r2SCAN predicts that Zn₅S₄Te [P3m1] (remark: without LO-TO splitting) has a highest Γ-point phonon frequency of 340 cm-1.
r2SCAN gives SrPd₂In₅ [C2/m] (on the lattice of SrCu2In5) (remark: without LO-TO splitting) a highest Γ-point phonon frequency of 225 cm-1.
HSE06 gives TaVSi₂P₂ [P4mm] (remark: without LO-TO splitting) a highest Γ-point phonon frequency of 514 cm-1.
HSE06 predicts that BiGeTe2 [R-3m] (remark: without LO-TO splitting) has a highest Γ-point phonon frequency of 147 cm-1.
PBEsol gives Ni₂TaAl₃ [Cmmm] (on the lattice of Ti2TaAl3) (remark: without LO-TO splitting) a highest Γ-point phonon frequency of 310 cm-1.
PBEsol gives ScSbO₄ [P2/c] (remark: without LO-TO splitting) a highest Γ-point phonon frequency of 736 cm-1.
PET-OMAD-S (machine-learned potential) predicts that Ga₃PAsSb [Imm2] (remark: without LO-TO splitting) has a highest Γ-point phonon frequency of 326 cm-1.
HSE06 gives Cd3Ag [Cmmm] (remark: without LO-TO splitting) a highest Γ-point phonon frequency of 145 cm-1.
PET-OMAD-S (machine-learned potential) gives TiVInC [P3̄m1] (remark: without LO-TO splitting) a highest Γ-point phonon frequency of 687 cm-1.
SevenNet-l3i5 (machine-learned potential) predicts that Ti₆O [P3̄1m] (-2% biaxial strain in the (11-20) plane) (remark: without LO-TO splitting) has a highest Γ-point phonon frequency of 435 cm-1.
PBEsol predicts that NaLaIn2I6 [R3] (remark: without LO-TO splitting) has a highest Γ-point phonon frequency of 133 cm-1.
PBEsol gives Ga₂Al₂P₃N [R3m] (remark: without LO-TO splitting) a highest Γ-point phonon frequency of 580 cm-1.
GFN1-xTB (tight binding) predicts that In₄AlN₅ [I4̄m2] (remark: without LO-TO splitting) has a highest Γ-point phonon frequency of 459 cm-1.
r2SCAN predicts that NiAs-type ScTe (+1% biaxial strain in the (11-20) plane) (remark: without LO-TO splitting) has a highest Γ-point phonon frequency of 207 cm-1.
PET-MAD-S 1.6 (machine-learned potential) predicts that Ta₂P₃ [P6̄m2] (on the lattice of Mo2P3) (remark: without LO-TO splitting) has a highest Γ-point phonon frequency of 637 cm-1.
PBEsol predicts that V6ZnAu [Pm-3] (remark: without LO-TO splitting) has a highest Γ-point phonon frequency of 250 cm-1.